[DFT (PBEsol)] orthorhombic CrMnP₂ (chromium manganese phosphide) (space group Pmn2₁): formation energy = -0.68 eV per atom
[r2SCAN meta-GGA] cubic WFeCo₄ intermetallic (space group F4̄3m) (remark: doubtful: it includes the strain energy of another functional's geometry): formation energy = 0.15 eV per atom
[r2SCAN meta-GGA] MoCo4Pt (space group F-43m) (remark: doubtful): length of lattice vector a = 6.652 Å, crystallographic density Dx = 11.89 g/cm3, average nearest-neighbor distance ⟨dNN⟩ = 2.482 Å, average distance between Mo and its 16 nearest neighbours = 2.788 Å
[HSE06+D3] Sb₂S₂Te, 2D sheet: ionisation energy = 6.21 eV
[WC] CsRhS2 (space group R-3m): directional harmonic mean hole mass ⟨1/mh*⟩⁻¹ = 0.999 m_0
[DFT (PBEsol)] ZrPd2Ga (space group P63/mmc): electronic density of states near the Fermi level (within about 0.4 eV) = 0.557 states/eV per atom
[AM05] HfFeZn4 (space group F-43m): directional harmonic mean hole mass ⟨1/mh*⟩⁻¹ = 0.339 m_0
[SCAN] orthorhombic RhSi (rhodium silicide) (space group Pnma): calculated band-gap energy = 0.00 eV
[r2SCAN meta-GGA] tetragonal BaEuCu₂Se₂F₂ (space group P4mm), superlattice, 1/1 stacking: magnetic moment per atom = 0.87 Bohr magnetons per atom
[OFR2] trigonal Hf₂NiCu₃Al₂ intermetallic (space group P3m1) (remark: doubtful: it includes the strain energy of another functional's geometry): formation energy = -0.43 eV per atom
[r2SCAN meta-GGA] L21 TaNi₂Al: volume = 13.1 Å³ per atom
[r2SCAN meta-GGA] IrNi3 (space group Imm2): magnetic moment per atom = 0.64 Bohr magnetons per atom